{"compound": "Cl on the Ru site at the coincidence interface between RuAl(110) and Ti-terminated TiN(111)", "system": "one impurity atom per 1.64 nm², near-coincidence match of 13:21 surface cells, in-plane rotation 11.3°, misfit accommodated by straining TiN 1.7% and -1.2%", "method": "r2SCAN meta-GGA", "remark": "not checked against measurements; an idealized interface, with no sites tried inside the TiN; the conductor would break within itself first", "ΔEFS of a substitutional solute, bulk RuAl site to RuAl fracture surface (negative if bound) [eV]": -4.69}